First-principles data

DFT (r2SCAN) gives the (10-10) surface of PdNiIn3 intermetallic (space group P-3m1, trigonal) (7.7 Å film) a density of states within about 0.2 eV of the Fermi level of 0.420 states/eV per atom.